First-principles data

According to PET-OMAD-S (machine-learned potential), Cd2Sn2S3Se (R3m, #160) has an atomic volume of 22.2 Å3/atom.